According to DFT-HSE06, NbTaLi2O6 (R3, no. 146) has a calculated band gap Eg of 5.02 eV.